compound  case  method  remark  result
wurtzite CoO(0001) with 5.7 bridging OH per nm² (a model of cobalt's native oxide)  reaction [C6H6N]* + MoO2Cl2 → Cl* + [C6H6N]MoO2Cl at a full inhibitor layer of aniline (bound by aniline + OH* → C6H6N* + H2O; 3.6 per nm²), less one molecule per cell,, 1.40 nm² cell, gas at 10 Pa  transition-state theory on optB88-vdW//r²SCAN+rVV10  not checked against measurements; an unconfirmed saddle; other bonds change too; this method nearly closes the oxide's gap; with estimated vibrations  log10 of the net rate per site in s⁻¹ at 250 °C, ignoring competing reactions -1.6; log10 of the net rate per site in s⁻¹ at 400 °C, ignoring competing reactions 2.9; log10 of the net rate per site in s⁻¹ at 550 °C, ignoring competing reactions 4.1
bare Ru(0001) surface  reaction HfCp2Me2 → C12H15Hf* + H* (by C-H scission; HfCp2Me2 = bis(cyclopentadienyl)dimethylhafnium) at a full inhibitor layer of (dimethylamino)trimethylsilane (bound by SiMe3(NMe2) → SiC5H14N* + ½ H2; 1.9 per nm²), 10 Pa gas pressure, 1.57 nm² cell  transition-state theory on rev-vdW-DF2//r²SCAN+rVV10  not checked against measurements; assumes that the H is carried off; the inhibitors move aside, over an unknown barrier; with estimated vibrations  log10 of the net rate per site in s⁻¹ at 150 °C, ignoring competing reactions -2.9; log10 of the net rate per site in s⁻¹ at 250 °C, ignoring competing reactions -3.0; log10 of the net rate per site in s⁻¹ at 350 °C, ignoring competing reactions -3.0
bare Cu(111) surface  reaction Cu(hfac)2 → Cu(hfac)* + hfac* (Cu(hfac)2 = bis(hexafluoroacetylacetonato)copper) at a full inhibitor layer of aniline (bound by aniline → C6H6N* + ½ H2; 5.4 per nm²), less one molecule per cell,, 10 Pa gas pressure, 1.48 nm² cell  transition-state theory on optB88-vdW//r²SCAN+rVV10  not checked against measurements; a lower path may exist; crowded by its periodic images; from a constrained structure, not a true saddle; other bonds change too; the final products' energy is unknown; with estimated vibrations  log10 of the net rate per site in s⁻¹ at 150 °C, ignoring competing reactions -48.1; log10 of the net rate per site in s⁻¹ at 250 °C, ignoring competing reactions -38.8; log10 of the net rate per site in s⁻¹ at 350 °C, ignoring competing reactions -32.7
OH-terminated amorphous HfO2 (6.7 OH nm⁻²)  reaction O-H* + MoCp2H2 → O-MoH2(C5H5)* + CpH (MoCp2H2 = bis(cyclopentadienyl)dihydridomolybdenum), 10 Pa gas pressure, 1.19 nm² cell  transition-state theory on r²SCAN+rVV10  this method missed its lab check on sticking probabilities; an upper limit; one patch of a glass that a learned potential made  log10 of the net rate per site in s⁻¹ at 150 °C, ignoring competing reactions -12.4; log10 of the net rate per site in s⁻¹ at 250 °C, ignoring competing reactions -9.0; log10 of the net rate per site in s⁻¹ at 350 °C, ignoring competing reactions -7.8; log10 of the net rate per site in s⁻¹ at 450 °C, ignoring competing reactions -6.9